Calculated properties

1. amorphous SiO2 with 4.1 OH per nm², reaction [C2H2N3]* + Mo(CO)6 → [C2H2N3]Mo(CO)5* + CO at a full inhibitor layer of 1,2,4-triazole (bound by triazole + OH* → C2H2N3* + H2O; 3.4 per nm²), 1.45 nm² cell, gas at 10 Pa: transition-state theory on ωB97M-V//r2SCAN+rVV10 (remark: not checked against measurements; one patch of a glass that a learned potential made; the slab has a lower form; with estimated vibrations) Arrhenius activation energy of desorption of the gaseous product (250 °C) 0.10 eV, log10 of the rate constant of desorption of the gaseous product in s⁻¹ (250 °C) 12.6